DFT results

Compound & Space group & Case & Functional & Remark & Result \\
\hline
In4SSe & C2/m & +1% biaxial strain in the (001) plane & PBEsol & - & density of electronic states g(E) within roughly 0.2 eV on either side of the Fermi level 0.315 states/eV per atom; strain energy 0.546 meV/atom; direction-averaged in-plane stress σip (positive for tension) 0.296 GPa \\
W2GeP & P4mm & - & HSE06 & - & density of electronic states g(E) within roughly 0.2 eV on either side of the Fermi level 0.285 states/eV per atom; mean magnitude of the group velocity on the Fermi surface 5.904 10⁵ m/s; shear modulus (VRH average) 173.1 GPa; VRH Young's modulus 420.0 GPa; c11 431.4 GPa; c12 169.6 GPa \\
BaIn2Ga2 & I4/mmm, tetragonal & (110) plane strained biaxially by +2.4% & HSE06 & - & density of electronic states g(E) within roughly 0.2 eV on either side of the Fermi level 0.228 states/eV per atom; strain energy 8.175 meV/atom; direction-averaged in-plane stress σip (positive for tension) 2.020 GPa \\
Ni2AuIn & P4/mmm, tetragonal & in the Pd2AuIn lattice & r2SCAN & - & density of electronic states g(E) within roughly 0.2 eV on either side of the Fermi level 0.440 states/eV per atom; highest spin magnetic moment among all atomic sites 0.000 μB \\
HfW3 & P4/mmm, tetragonal & - & r2SCAN+SOC & - & density of electronic states g(E) within roughly 0.2 eV on either side of the Fermi level 0.825 states/eV per atom; mean magnitude of the group velocity on the Fermi surface 5.360 10⁵ m/s \\
W6AlSi & Pm-3 & - & HSE06 & - & density of electronic states g(E) within roughly 0.2 eV on either side of the Fermi level 0.356 states/eV per atom \\
Re3S5Se & P3m1, trigonal & - & LDA & doubtful: it relaxed to a cell whose proportions differ from the given one's by over 8% & density of electronic states g(E) within roughly 0.2 eV on either side of the Fermi level 0.703 states/eV per atom \\
MnFePt & Imm2, orthorhombic & in the MnFeNi lattice & r2SCAN & - & density of electronic states g(E) within roughly 0.2 eV on either side of the Fermi level 0.872 states/eV per atom; mean magnitude of the group velocity on the Fermi surface 3.225 10⁵ m/s; spin polarization around the Fermi energy 0.67 %; highest spin magnetic moment among all atomic sites 3.131 μB \\
CsCl-type RhIn & Pm-3m & - & HISS & - & density of electronic states g(E) within roughly 0.2 eV on either side of the Fermi level 0.397 states/eV per atom; mean magnitude of the group velocity on the Fermi surface 5.397 10⁵ m/s \\
CaLa2Hg3 & P4/mmm, tetragonal & - & HSE06 & - & density of electronic states g(E) within roughly 0.2 eV on either side of the Fermi level 0.722 states/eV per atom \\
A15 Mo3Sn & Pm-3n & +0.8% biaxial strain in the (110) plane & r2SCAN+SOC & - & density of electronic states g(E) within roughly 0.2 eV on either side of the Fermi level 0.571 states/eV per atom; strain energy 2.598 meV/atom; direction-averaged in-plane stress σip (positive for tension) 3.103 GPa \\
Ca2HfZrSb4 & P2/m, monoclinic & - & rVV10 & - & density of electronic states g(E) within roughly 0.2 eV on either side of the Fermi level 0.218 states/eV per atom \\
Sc2BiO2 & I4/mmm & - & r2SCAN & - & density of electronic states g(E) within roughly 0.2 eV on either side of the Fermi level 0.110 states/eV per atom; shear modulus (VRH average) 36.07 GPa; VRH Young's modulus 94.87 GPa; c11 170.8 GPa; c12 90.26 GPa; c13 33.25 GPa \\
Zr2AgGa & Pmm2, orthorhombic & - & HSE06 & - & density of electronic states g(E) within roughly 0.2 eV on either side of the Fermi level 0.454 states/eV per atom; mean magnitude of the group velocity on the Fermi surface 4.459 10⁵ m/s \\
AuZnIn2 & P63/mmc, hexagonal & - & r2SCAN & - & density of electronic states g(E) within roughly 0.2 eV on either side of the Fermi level 0.329 states/eV per atom \\
CaYCu4 & F-43m & - & PBEsol & - & density of electronic states g(E) within roughly 0.2 eV on either side of the Fermi level 0.608 states/eV per atom; shear modulus (VRH average) 35.76 GPa; VRH Young's modulus 94.36 GPa; c11 128.4 GPa; c12 66.31 GPa; c44 39.31 GPa \\